Simulation summary

triclinic C13H12Cl3N3Zn [P-1]; r2SCAN+SOC; SOC-induced valence-band spin splitting 0.00 meV; α (VB spin splitting) 0.00 eV Å; conduction-band spin splitting 0.00 meV; conduction-band spin-splitting coefficient α 0.00 eV Å
trigonal Sr3MnSb2O9 [P-3m1]; r2SCAN+U; bulk modulus 147 GPa
monoclinic C8H7NO3S [P21/m]; r2SCAN+rVV10; formation energy per atom -0.3 eV per atom
tetragonal Li3SrCuN2 [I41md]; r2SCAN+SOC; SOC-induced valence-band spin splitting 0.00 meV; conduction-band spin splitting 11 meV; conduction-band spin-splitting coefficient α 0.52 eV Å
tetragonal La2MgAu3Sn4 [P-4m2], 119Sn Mössbauer effect; DFT (r2SCAN); average isomer shift relative to CaSnO3 or SnO2 1.90 mm/s
BaMgIn2Ge [Imm2]; DFT (r2SCAN); CIELAB lightness 79; a* coordinate in CIELAB color space -4; CIELAB b* 0.00; CIELAB chroma C* 4
monoclinic In3Se4 [C2/m]; r2SCAN+rVV10; DOS at the Fermi level 0.17 per eV per atom
trigonal LaRh2O6 [P-31m]; DFT (r2SCAN); magnetization M 0.0 Bohr magnetons per atom